Relaxed structures from a DFT study of these cases:
- Si on N's site with added H near the interface of Si3N4 on the polar faces of GaN
- Si on N's site near the interface of Si3N4 on the polar faces of GaN

They can include metastable forms and reference structures, such as a clean host or a free molecule. Learned potentials proposed many of the starting structures, and made any amorphous part.

A periodic cell (Ga75H21N145Si51, charge +1, net moment 2 μB), relaxed in HSE06:
292
Lattice="11.4786 0 0 -0.4415 11.4701 0 -0.2932 -0.2245 23.9293" pbc="T T T"
H 7.2 10.327 0.009
N 10.159 1.229 0.436
N 0.026 6.62 0.527
N 9.179 4.391 0.666
N 6.121 4.971 0.75
N 6.99 1.956 0.823
N 3.837 2.705 0.834
N 0.762 3.552 0.822
N 2.165 8.853 0.814
N 10.531 9.632 0.775
N 4.301 11.083 0.779
N 1.685 0.429 0.852
N 3.055 5.763 0.869
N 8.292 7.349 0.915
N 5.248 8.073 0.887
N 7.405 10.403 0.994
Ga 8.737 2.488 1.244
Ga 1.786 7.024 1.333
Ga 10.126 7.83 1.318
Ga 9.218 10.97 1.29
Ga 3.373 0.895 1.45
Ga 0.399 1.671 1.352
Ga 5.685 3.165 1.4
Ga 10.945 4.855 1.384
Ga 7.837 5.543 1.424
Ga 4.749 6.253 1.403
Ga 0.84 10.176 1.365
Ga 6.522 0.265 1.458
Ga 2.579 4.072 1.454
Ga 6.982 8.618 1.529
Ga 3.906 9.334 1.492
N 0.35 1.72 3.34
N 8.795 2.485 3.273
N 10.96 4.796 3.302
N 7.862 5.513 3.343
N 1.705 7.086 3.323
N 10.096 7.827 3.292
N 0.816 10.112 3.343
N 9.205 10.934 3.277
N 6.53 0.179 3.416
N 3.469 0.932 3.409
N 5.646 3.241 3.366
N 2.566 3.988 3.4
N 4.813 6.307 3.377
N 6.979 8.616 3.436
N 3.894 9.355 3.418
Ga -0.033 6.558 3.928
Ga 8.305 7.306 3.928
Ga 10.524 9.652 3.908
Ga 1.678 0.433 3.983
Ga 10.088 1.22 3.993
Ga 7.009 1.983 3.952
Ga 3.894 2.72 4.021
Ga 0.802 3.488 3.983
Ga 9.207 4.251 3.96
Ga 6.091 5.01 4.002
Ga 3.023 5.793 3.963
Ga 5.215 8.074 4.047
Ga 2.106 8.852 4.019
Ga 7.457 10.415 4.007
Ga 4.339 11.145 4.06
N 7.008 1.966 5.934
N 0.815 3.48 5.944
N 9.212 4.256 5.923
N 6.096 5.004 5.946
N 3.019 5.79 5.938
N -0.033 6.508 5.861
N 8.267 7.295 5.857
N 10.522 9.644 5.87
N 1.683 0.426 5.978
N 10.095 1.198 5.978
N 3.894 2.72 5.976
N 5.206 8.087 5.99
N 2.097 8.867 5.992
N 7.476 10.394 5.985
N 4.346 11.141 6.011
Ga 10.075 7.789 6.291
Ga 7.863 5.52 6.533
Ga 6.567 0.188 6.605
Ga 3.446 0.947 6.619
Ga 0.386 1.715 6.626
Ga 8.76 2.477 6.582
Ga 5.666 3.218 6.58
Ga 2.577 4.008 6.589
Ga 10.982 4.754 6.563
Ga 4.78 6.283 6.585
Ga 1.7 7.061 6.573
Ga 6.992 8.602 6.56
Ga 3.872 9.359 6.613
Ga 0.767 10.134 6.628
Ga 9.242 10.883 6.626
N 8.754 2.502 8.54
N 5.656 3.192 8.537
N 11.016 4.677 8.527
N 7.807 5.472 8.478
N 4.807 6.279 8.542
N 1.776 7.066 8.53
N 6.912 8.643 8.517
N 6.583 0.168 8.575
N 3.468 0.957 8.581
N 0.412 1.716 8.609
N 2.593 4.008 8.561
Ga 10.118 8.006 8.582
N 3.822 9.368 8.56
N 0.725 10.222 8.7
N 9.325 10.942 8.678
Ga 9.202 4.304 9.134
Ga 5.153 8.093 9.146
Ga 10.1 1.31 9.227
Ga 6.998 1.964 9.195
Ga 3.906 2.734 9.222
Ga 6.084 4.952 9.166
Ga 3.064 5.776 9.207
Ga 0.136 6.356 9.206
Ga 8.026 7.225 9.179
Ga 7.477 10.377 9.223
Ga 4.334 11.131 9.186
Ga 1.754 0.498 9.323
Ga 0.871 3.466 9.26
Ga 2.078 8.857 9.256
Si 10.609 9.953 9.471
N 9.2 4.361 11.059
N 6.14 4.979 11.117
N -0.027 6.608 11.096
N 8.299 7.372 11.064
N 5.235 8.054 11.081
N 4.286 11.094 11.123
N 10.067 1.289 11.163
N 6.997 1.969 11.162
N 3.904 2.764 11.178
N 3.017 5.807 11.151
N 2.134 8.843 11.203
N 7.445 10.406 11.184
N 1.742 0.459 11.297
N 0.839 3.533 11.256
N 10.58 9.872 11.3
Ga 6.478 0.168 11.729
Ga 8.764 2.595 11.718
Ga 10.957 4.851 11.702
Ga 4.806 6.254 11.723
Ga 10.096 7.925 11.658
Ga 6.976 8.61 11.733
Ga 5.669 3.217 11.797
Ga 7.863 5.612 11.758
Ga 3.93 9.288 11.769
Ga 3.517 0.981 11.886
Ga 0.362 1.729 11.887
Ga 2.616 4.059 11.939
Ga 1.7 7.055 11.853
Ga 9.102 11.077 11.936
Ga 0.979 10.148 12.067
H 0.206 1.514 13.422
H 3.772 1.128 13.467
N 6.117 0.022 13.559
N 8.938 2.974 13.567
N 10.792 5.211 13.613
N 5.026 6.099 13.612
N 9.999 7.841 13.571
N 6.978 8.291 13.606
N 8.089 5.791 13.657
N 2.957 4.287 13.807
N 1.403 7.144 13.755
N 4.061 8.681 13.753
N 5.583 3.135 13.88
N 9.036 0.014 13.95
N 1.578 9.827 13.975
H 6.552 3.386 14.103
H -0.02 4.555 14.054
Si 9.153 4.589 14.113
Si 8.41 7.442 14.142
H 4.27 9.611 14.144
Si 5.497 7.607 14.211
Si -0.225 6.86 14.256
Si 4.559 4.648 14.373
H 0.46 2.662 14.473
Si 2.39 8.343 14.503
H 9.334 10.995 14.509
Si 5.607 1.342 14.597
Si 6.964 11.193 14.636
Si 8.84 1.74 14.734
N 0.56 3.411 15.16
N 7.265 1.384 15.297
Si 2.183 3.919 15.28
Si 0.904 10.608 15.271
N 1.529 0.813 15.512
N 10.68 10.654 15.682
N 3.375 2.747 15.847
N 9.207 4.325 15.771
N 8.483 7.883 15.844
N 4.663 0.469 15.907
N 10.114 1.845 15.912
N 5.7 7.651 15.915
N 6.592 10.181 15.93
N -0.394 6.803 16.003
N 4.706 4.836 16.098
Si 10.625 3.466 16.184
N 2.812 8.048 16.181
Si -0.09 0.811 16.291
Si 3.029 1.186 16.284
H 9.053 5.107 16.393
N 1.953 5.266 16.402
Si 7.045 8.596 16.44
Si 9.807 7.594 16.899
Si 4.385 7.933 16.914
N 1.293 10.03 16.9
Si 5.277 10.871 16.928
Si 4.536 3.344 16.991
H 6.419 2.057 17.075
Si 0.494 5.764 17.15
Si 3.445 5.398 17.212
Si -0.36 10.202 17.305
N 4.25 9.583 17.528
N 11.08 4.224 17.617
Si 2.517 9.169 17.608
N 5.686 2.353 17.722
H 6.815 6.05 17.837
N 2.592 1.36 17.925
N 10.305 8.919 17.939
N -0.137 0.319 18.006
N 9.402 6.435 18.082
N 4.067 6.702 18.106
N 6.847 0.123 18.177
N 3.497 4.005 18.205
N 7.091 8.771 18.151
H 2.053 0.616 18.34
N 0.604 6.757 18.58
H 8.73 2.154 18.716
Si 7.933 5.993 18.794
Si 2.679 2.728 18.941
Si 7.371 10.364 18.88
N 9.66 2.214 19.116
Si 10.069 3.895 19.053
Si 5.899 1.277 19.157
N 8.362 4.43 19.337
N 2.115 8.847 19.334
Si 10.369 0.688 19.421
Si 10.571 6.517 19.37
N 8.981 10.677 19.496
Si 10.11 9.3 19.641
Si 6.506 8.124 19.716
Si 4.28 6.277 19.827
Si 1.605 7.265 19.933
N 4.983 -0.076 19.954
N 1.309 3.029 19.967
N 3.831 2.281 20.109
N 10.939 4.984 20.073
N 5.428 4.9 20.176
N 7.5 6.857 20.243
N 2.566 5.861 20.266
N 9.896 7.774 20.314
N 4.9 7.924 20.27
N 6.645 9.751 20.316
N 6.405 2.479 20.362
Si 7.112 4.048 20.431
N 2.145 0.315 20.498
Si 1.134 4.658 20.609
N -0.022 9.887 20.589
Si 1.722 10.06 20.577
Si 3.778 0.723 20.799
Si 4.901 3.358 20.754
Si 4.787 9.735 20.801
Si 1.137 1.596 21.047
N 10.997 0.931 21.134
H -0.378 10.702 21.103
N 0.696 7.357 21.542
Si 8.692 7.367 21.464
H 0.151 8.218 21.495
N 3.144 9.882 21.669
Si 7.268 10.085 21.913
N 8.374 0.273 22.145
N 7.361 4.3 22.168
N 0.777 4.823 22.317
N 8.202 8.734 22.321
N 4.513 3.625 22.408
N 9.543 6.018 22.352
N 5.535 10.142 22.401
H 7.569 0.819 22.466
N 4.077 0.931 22.474
Si 9.81 1.253 22.494
N 1.68 2.294 22.532
N 10.124 3.026 22.512
H 5.484 6.114 22.56
Si -0.17 6.225 22.628
Si 8.969 4.386 22.822
Si 5.78 4.714 22.928
Si 3.427 2.396 23.04
Si 0.382 3.342 23.029
Si 4.056 10.822 22.955
H 1.94 8.637 23.724
H 10.166 9.391 23.686
H 7.947 7.286 23.835
H 4.981 7.902 23.798

A periodic cell (Ga75H21N145Si51, net moment 1 μB), relaxed in HSE06:
292
Lattice="11.4786 0 0 -0.4415 11.4701 0 -0.2932 -0.2245 23.9293" pbc="T T T"
H 7.203 10.344 0.004
N 10.159 1.232 0.434
N 0.026 6.624 0.525
N 9.18 4.396 0.665
N 6.123 4.976 0.746
N 1.684 0.432 0.841
N 6.99 1.962 0.809
N 3.836 2.71 0.831
N 0.762 3.558 0.821
N 2.163 8.858 0.81
N 10.531 9.636 0.771
N 4.301 11.088 0.775
N 3.055 5.768 0.857
N 8.294 7.354 0.909
N 5.247 8.076 0.876
N 7.406 10.411 0.988
Ga 8.734 2.495 1.248
Ga 1.786 7.028 1.336
Ga 10.127 7.837 1.324
Ga 9.22 10.974 1.296
Ga 3.37 0.899 1.449
Ga 0.401 1.676 1.353
Ga 5.687 3.17 1.401
Ga 10.946 4.861 1.389
Ga 7.838 5.551 1.426
Ga 4.748 6.258 1.402
Ga 0.839 10.181 1.369
Ga 6.522 0.274 1.456
Ga 2.579 4.08 1.455
Ga 6.981 8.623 1.52
Ga 3.906 9.337 1.487
N 0.351 1.732 3.33
N 8.793 2.5 3.266
N 10.962 4.809 3.303
N 7.863 5.525 3.339
N 1.704 7.09 3.317
N 10.096 7.837 3.29
N 0.814 10.12 3.34
N 9.206 10.943 3.274
N 6.526 0.194 3.405
N 3.469 0.942 3.4
N 5.647 3.252 3.361
N 2.566 3.996 3.396
N 4.813 6.313 3.37
N 6.977 8.624 3.422
N 3.895 9.364 3.406
Ga -0.034 6.572 3.941
Ga 8.304 7.32 3.931
Ga 10.524 9.66 3.923
Ga 1.678 0.443 3.984
Ga 10.087 1.234 3.99
Ga 7.009 1.994 3.956
Ga 3.895 2.728 4.021
Ga 0.802 3.498 3.989
Ga 9.208 4.265 3.967
Ga 6.094 5.021 4.005
Ga 3.024 5.801 3.969
Ga 5.215 8.082 4.045
Ga 2.109 8.857 4.017
Ga 7.451 10.423 4.001
Ga 4.337 11.153 4.057
N 7.009 1.982 5.929
N 0.815 3.495 5.944
N 9.216 4.279 5.923
N 6.103 5.019 5.945
N 3.023 5.796 5.934
N -0.035 6.533 5.869
N 8.262 7.317 5.851
N 10.519 9.66 5.881
N 1.684 0.445 5.959
N 10.091 1.222 5.955
N 3.899 2.733 5.97
N 5.203 8.094 5.978
N 2.107 8.87 5.97
N 7.457 10.408 5.959
N 4.341 11.152 6
Ga 10.062 7.814 6.316
Ga 7.869 5.545 6.543
Ga 6.561 0.203 6.603
Ga 3.444 0.959 6.618
Ga 0.381 1.723 6.624
Ga 8.763 2.498 6.584
Ga 5.669 3.235 6.584
Ga 2.579 4.017 6.594
Ga 10.989 4.777 6.581
Ga 4.782 6.294 6.59
Ga 1.71 7.073 6.587
Ga 6.982 8.623 6.562
Ga 3.873 9.368 6.614
Ga 0.785 10.144 6.635
Ga 9.218 10.908 6.627
N 8.751 2.55 8.538
N 5.665 3.223 8.537
N 11.037 4.715 8.539
N 7.836 5.533 8.486
N 4.825 6.283 8.542
N 1.845 7.061 8.531
N 6.868 8.68 8.509
N 6.552 0.204 8.566
N 3.473 0.98 8.573
N 0.404 1.716 8.603
N 2.599 4.009 8.56
Si 10.139 7.983 8.59
N 3.843 9.378 8.555
N 0.842 10.211 8.614
N 9.196 11.015 8.59
Ga 9.221 4.344 9.134
Ga 5.152 8.1 9.148
Ga 10.075 1.309 9.205
Ga 7.001 1.986 9.187
Ga 3.915 2.746 9.219
Ga 6.117 4.982 9.163
Ga 3.085 5.772 9.21
Ga 0.158 6.445 9.197
Ga 8.053 7.328 9.153
Ga 2.098 8.864 9.24
Ga 7.453 10.412 9.202
Ga 4.326 11.144 9.178
Ga 1.756 0.478 9.295
Ga 0.867 3.475 9.252
Ga 10.59 9.975 9.512
N 9.211 4.358 11.063
N 6.151 4.981 11.117
N -0.01 6.6 11.119
N 8.313 7.376 11.065
N 5.239 8.052 11.088
N 4.288 11.094 11.12
N 10.066 1.269 11.152
N 7.001 1.969 11.16
N 3.911 2.762 11.177
N 3.03 5.799 11.158
N 2.136 8.84 11.205
N 7.446 10.407 11.18
N 1.743 0.441 11.284
N 0.846 3.521 11.251
N 10.572 9.836 11.492
Ga 6.483 0.165 11.721
Ga 8.775 2.585 11.707
Ga 10.974 4.849 11.693
Ga 7.876 5.618 11.744
Ga 4.815 6.252 11.722
Ga 10.111 7.918 11.698
Ga 6.987 8.61 11.731
Ga 5.676 3.219 11.787
Ga 3.927 9.286 11.762
Ga 3.513 0.974 11.869
Ga 0.363 1.712 11.864
Ga 2.618 4.052 11.933
Ga 1.708 7.05 11.857
Ga 9.111 11.054 11.959
Ga 0.961 10.131 12.085
H 0.21 1.513 13.406
H 3.795 1.133 13.46
N 6.115 0.014 13.556
N 8.938 2.957 13.565
N 10.798 5.187 13.618
N 5.025 6.092 13.616
N 9.998 7.798 13.611
N 6.983 8.277 13.613
N 8.082 5.769 13.657
N 2.954 4.276 13.811
N 1.409 7.133 13.77
N 4.064 8.67 13.761
N 5.58 3.131 13.879
N 9.024 0.012 13.969
H -0.019 4.525 14.048
N 1.599 9.82 13.996
H 6.549 3.381 14.104
Si 9.154 4.572 14.104
H 4.272 9.603 14.144
Si 8.408 7.415 14.151
Si 5.499 7.6 14.21
Si -0.219 6.833 14.268
Si 4.557 4.641 14.369
H 0.461 2.648 14.477
Si 2.395 8.334 14.509
H 9.322 10.987 14.517
Si 5.591 1.336 14.583
Si 6.955 11.191 14.64
Si 8.83 1.73 14.736
N 0.563 3.389 15.173
N 7.249 1.381 15.301
Si 2.183 3.907 15.281
Si 0.909 10.596 15.279
N 1.527 0.803 15.52
N 10.683 10.643 15.689
N 9.206 4.314 15.767
N 4.658 0.457 15.909
N 10.105 1.834 15.92
N 3.375 2.736 15.852
N 5.698 7.643 15.919
N 8.477 7.863 15.857
N 6.588 10.173 15.934
N -0.39 6.785 16.018
N 4.705 4.827 16.099
Si 10.622 3.455 16.185
N 2.812 8.036 16.194
Si -0.094 0.802 16.291
Si 3.027 1.175 16.288
H 9.052 5.1 16.383
N 1.952 5.251 16.41
Si 7.043 8.587 16.44
Si 9.809 7.581 16.902
Si 4.386 7.925 16.918
N 1.295 10.027 16.915
Si 5.273 10.864 16.926
Si 4.536 3.336 16.991
H 6.41 2.041 17.065
Si 3.447 5.39 17.212
Si 0.495 5.75 17.158
Si -0.359 10.195 17.311
N 4.252 9.575 17.537
N 11.075 4.212 17.621
Si 2.518 9.16 17.613
N 5.687 2.345 17.721
H 6.815 6.047 17.839
N 2.592 1.352 17.93
N 10.306 8.91 17.944
N -0.141 0.312 18.011
N 9.403 6.428 18.091
N 4.07 6.692 18.111
N 6.848 0.116 18.178
N 3.501 3.998 18.209
N 7.089 8.764 18.154
H 2.047 0.611 18.341
N 0.606 6.745 18.59
H 8.738 2.143 18.691
Si 7.933 5.988 18.796
Si 2.678 2.723 18.941
Si 7.371 10.357 18.88
N 9.654 2.206 19.123
Si 10.066 3.888 19.055
Si 5.902 1.271 19.154
N 8.359 4.423 19.338
N 2.116 8.838 19.341
Si 10.367 0.682 19.424
Si 10.571 6.51 19.376
N 8.98 10.669 19.5
Si 10.11 9.293 19.643
Si 6.505 8.119 19.717
Si 4.28 6.27 19.828
Si 1.606 7.258 19.939
N 4.982 -0.077 19.954
N 1.306 3.024 19.966
N 3.824 2.28 20.115
N 10.935 4.975 20.077
N 5.429 4.895 20.176
N 7.499 6.853 20.246
N 2.567 5.854 20.271
N 9.897 7.769 20.318
N 4.9 7.919 20.274
N 6.642 9.747 20.316
N 6.402 2.473 20.362
Si 7.111 4.041 20.432
N 2.143 0.311 20.502
Si 1.131 4.652 20.61
N -0.023 9.883 20.593
Si 1.722 10.056 20.579
Si 3.777 0.722 20.798
Si 4.899 3.354 20.753
Si 4.786 9.734 20.801
Si 1.136 1.593 21.048
N 10.995 0.927 21.136
H -0.379 10.699 21.104
N 0.697 7.354 21.546
Si 8.692 7.364 21.465
H 0.154 8.215 21.497
N 3.144 9.881 21.67
Si 7.267 10.084 21.912
N 8.373 0.271 22.145
N 7.362 4.296 22.166
N 0.775 4.822 22.316
N 8.202 8.733 22.318
N 4.514 3.625 22.406
N 9.543 6.016 22.351
N 5.535 10.143 22.399
H 7.571 0.813 22.48
N 4.077 0.932 22.472
Si 9.809 1.252 22.499
N 1.679 2.295 22.53
N 10.123 3.025 22.51
H 5.487 6.111 22.552
Si -0.17 6.224 22.633
Si 8.969 4.386 22.823
Si 5.781 4.714 22.927
Si 3.427 2.398 23.04
Si 0.381 3.343 23.031
Si 4.056 10.824 22.955
H 1.935 8.641 23.72
H 10.166 9.397 23.682
H 7.953 7.289 23.829
H 4.978 7.903 23.787

A periodic cell (Ga75H21N145Si51, net moment 1 μB), relaxed in HSE06:
292
Lattice="11.4786 0 0 -0.4415 11.4701 0 -0.2932 -0.2245 23.9293" pbc="T T T"
H 7.196 10.337 0.003
N 10.157 1.23 0.434
N 0.024 6.622 0.524
N 9.177 4.393 0.664
N 6.118 4.971 0.749
N 1.681 0.43 0.845
N 6.988 1.957 0.818
N 3.834 2.706 0.833
N 0.76 3.554 0.822
N 2.159 8.854 0.813
N 10.527 9.634 0.772
N 4.299 11.084 0.777
N 3.05 5.764 0.862
N 8.286 7.352 0.908
N 5.241 8.074 0.881
N 7.401 10.407 0.987
Ga 8.733 2.49 1.252
Ga 1.782 7.026 1.341
Ga 10.121 7.833 1.321
Ga 9.214 10.972 1.295
Ga 0.397 1.672 1.358
Ga 5.684 3.165 1.406
Ga 10.943 4.858 1.389
Ga 7.834 5.546 1.425
Ga 4.743 6.254 1.406
Ga 0.836 10.178 1.371
Ga 6.52 0.268 1.463
Ga 3.367 0.895 1.454
Ga 2.576 4.075 1.459
Ga 6.975 8.621 1.525
Ga 3.9 9.335 1.495
N 0.347 1.723 3.34
N 8.792 2.489 3.273
N 10.958 4.801 3.302
N 7.857 5.513 3.336
N 1.699 7.086 3.323
N 10.089 7.83 3.285
N 0.81 10.114 3.342
N 9.2 10.938 3.274
N 6.525 0.184 3.415
N 3.464 0.933 3.409
N 5.642 3.243 3.366
N 2.562 3.989 3.4
N 4.807 6.307 3.374
N 6.97 8.622 3.427
N 3.886 9.358 3.415
Ga -0.042 6.565 3.945
Ga 8.296 7.31 3.926
Ga 10.518 9.652 3.917
Ga 1.673 0.433 3.994
Ga 10.084 1.222 4.002
Ga 7.006 1.986 3.962
Ga 3.891 2.721 4.027
Ga 0.798 3.493 3.993
Ga 9.205 4.257 3.97
Ga 6.088 5.013 4.007
Ga 3.017 5.795 3.975
Ga 2.098 8.852 4.028
Ga 7.453 10.416 4.013
Ga 5.208 8.076 4.051
Ga 4.335 11.145 4.066
N 8.239 7.297 5.837
N 7.007 1.97 5.937
N 0.812 3.486 5.947
N 9.213 4.264 5.925
N 6.091 5.005 5.946
N 3.013 5.79 5.938
N -0.048 6.522 5.867
N 10.512 9.65 5.866
N 1.678 0.426 5.98
N 10.09 1.202 5.979
N 3.893 2.72 5.977
N 5.191 8.088 5.984
N 2.087 8.868 5.992
N 7.469 10.399 5.982
N 4.342 11.142 6.012
Ga 10.036 7.8 6.334
Ga 7.86 5.529 6.542
Ga 6.564 0.192 6.611
Ga 3.441 0.946 6.626
Ga 0.383 1.72 6.635
Ga 8.761 2.488 6.592
Ga 5.664 3.222 6.588
Ga 2.576 4.01 6.599
Ga 10.985 4.769 6.589
Ga 4.775 6.284 6.594
Ga 1.69 7.061 6.598
Ga 6.978 8.606 6.569
Ga 3.86 9.359 6.622
Ga 0.753 10.129 6.64
Ga 9.236 10.882 6.639
N 8.758 2.525 8.546
N 5.662 3.199 8.542
N 11.041 4.682 8.54
N 7.817 5.495 8.48
N 4.826 6.272 8.545
N 1.853 7.046 8.536
N 6.835 8.674 8.511
N 6.579 0.182 8.577
N 3.467 0.957 8.584
N 0.418 1.72 8.613
N 2.605 3.998 8.565
Ga 10.132 7.979 8.597
N 3.799 9.377 8.564
N 0.715 10.225 8.697
N 9.315 10.973 8.676
Ga 9.224 4.339 9.132
Ga 8.05 7.307 9.117
Ga 5.125 8.094 9.149
Ga 10.103 1.325 9.226
Ga 7.007 1.973 9.195
Ga 3.914 2.731 9.224
Ga 6.11 4.964 9.166
Ga 3.086 5.763 9.214
Ga 0.137 6.438 9.188
Ga 7.475 10.375 9.21
Ga 4.333 11.13 9.185
Ga 1.749 0.491 9.322
Ga 0.875 3.477 9.262
Ga 2.056 8.842 9.252
Si 10.58 9.93 9.445
N 8.299 7.371 11.048
N 9.213 4.359 11.062
N 6.152 4.974 11.121
N 0.009 6.58 11.128
N 5.232 8.049 11.088
N 4.289 11.091 11.126
N 10.073 1.288 11.166
N 7.004 1.965 11.165
N 3.914 2.756 11.183
N 3.038 5.793 11.162
N 2.134 8.834 11.207
N 7.445 10.402 11.177
N 1.748 0.451 11.304
N 0.852 3.518 11.264
N 10.577 9.863 11.29
Ga 10.112 7.899 11.624
Ga 6.485 0.162 11.721
Ga 8.772 2.596 11.713
Ga 10.977 4.845 11.698
Ga 7.879 5.62 11.738
Ga 4.82 6.247 11.723
Ga 6.984 8.6 11.72
Ga 5.679 3.217 11.792
Ga 3.926 9.282 11.764
Ga 3.522 0.974 11.883
Ga 0.367 1.722 11.887
Ga 2.623 4.051 11.938
Ga 1.713 7.037 11.86
Ga 9.108 11.065 11.916
Ga 0.968 10.134 12.052
H 0.206 1.511 13.425
H 3.806 1.135 13.472
N 6.118 0.01 13.555
N 8.936 2.971 13.569
N 10.793 5.202 13.621
N 5.031 6.096 13.618
N 10.006 7.837 13.561
N 6.981 8.292 13.605
N 8.092 5.79 13.651
N 2.961 4.279 13.813
N 1.414 7.136 13.77
N 4.063 8.677 13.759
N 9.033 0.013 13.949
N 5.586 3.133 13.882
N 1.58 9.822 13.978
H 6.555 3.382 14.106
H -0.019 4.549 14.059
Si 9.153 4.588 14.107
Si 8.418 7.44 14.128
H 4.274 9.61 14.142
Si -0.222 6.855 14.246
Si 5.503 7.606 14.207
Si 4.563 4.645 14.372
H 0.46 2.66 14.472
Si 2.393 8.34 14.504
H 9.331 10.992 14.502
Si 5.597 1.335 14.581
Si 6.964 11.189 14.631
Si 8.835 1.735 14.729
N 0.564 3.399 15.169
N 7.258 1.379 15.293
Si 2.185 3.913 15.281
Si 0.906 10.603 15.269
N 1.531 0.809 15.515
N 10.683 10.651 15.684
N 9.205 4.324 15.77
N 8.488 7.882 15.839
N 4.662 0.462 15.907
N 10.109 1.841 15.914
N 3.375 2.742 15.854
N 5.703 7.648 15.916
N 6.594 10.179 15.931
N -0.391 6.801 16.002
N 4.709 4.831 16.101
Si 10.622 3.463 16.181
N 2.815 8.046 16.188
Si -0.09 0.81 16.287
Si 3.031 1.18 16.286
H 9.06 5.112 16.386
N 1.955 5.26 16.407
Si 7.049 8.593 16.433
Si 9.81 7.592 16.892
Si 4.389 7.931 16.914
N 1.297 10.031 16.905
Si 5.279 10.868 16.923
Si 4.538 3.34 16.991
H 6.414 2.047 17.066
Si 0.494 5.762 17.146
Si 3.448 5.395 17.211
Si -0.356 10.202 17.306
N 4.256 9.58 17.534
N 11.077 4.222 17.615
Si 2.521 9.167 17.607
N 5.689 2.348 17.721
H 6.815 6.049 17.835
N 2.594 1.355 17.928
N 10.309 8.917 17.939
N -0.137 0.319 18.007
N 9.403 6.436 18.081
N 4.071 6.698 18.107
N 7.095 8.767 18.149
N 6.851 0.12 18.176
N 3.501 4.003 18.208
H 2.049 0.614 18.34
N 0.606 6.754 18.58
H 8.738 2.149 18.697
Si 7.934 5.992 18.79
Si 2.679 2.726 18.94
Si 7.375 10.36 18.876
Si 10.069 3.894 19.049
N 9.659 2.212 19.119
Si 5.905 1.274 19.153
N 8.361 4.428 19.335
N 2.117 8.844 19.336
Si 10.37 0.686 19.42
Si 10.572 6.516 19.367
N 8.983 10.674 19.495
Si 10.113 9.298 19.638
Si 6.507 8.123 19.712
Si 4.281 6.275 19.825
Si 1.606 7.263 19.933
N 4.984 -0.073 19.953
N 1.307 3.027 19.965
N 3.826 2.283 20.114
N 10.938 4.983 20.072
N 5.429 4.899 20.175
N 7.5 6.855 20.241
N 2.567 5.859 20.266
N 9.898 7.773 20.312
N 4.902 7.923 20.269
N 6.645 9.75 20.311
N 6.404 2.478 20.361
Si 7.111 4.047 20.43
N 2.146 0.314 20.501
Si 1.131 4.656 20.608
N -0.021 9.886 20.588
Si 1.725 10.059 20.577
Si 3.779 0.724 20.798
Si 4.9 3.357 20.753
Si 4.789 9.737 20.798
Si 1.137 1.596 21.047
N 10.997 0.93 21.134
H -0.376 10.701 21.101
N 0.696 7.356 21.542
Si 8.694 7.366 21.461
H 0.152 8.216 21.495
N 3.146 9.882 21.668
Si 7.269 10.086 21.909
N 8.375 0.273 22.141
N 7.36 4.3 22.166
N 0.774 4.822 22.314
N 9.543 6.017 22.348
N 8.204 8.735 22.314
N 4.513 3.625 22.407
N 5.537 10.145 22.396
H 7.571 0.816 22.471
N 4.079 0.932 22.473
Si 9.809 1.253 22.498
N 1.68 2.296 22.53
N 10.123 3.026 22.509
H 5.483 6.112 22.558
Si -0.17 6.225 22.631
Si 8.968 4.386 22.823
Si 5.779 4.713 22.93
Si 3.427 2.397 23.042
Si 0.381 3.343 23.031
Si 4.057 10.823 22.956
H 1.933 8.637 23.724
H 10.164 9.397 23.683
H 7.943 7.287 23.828
H 4.97 7.901 23.793
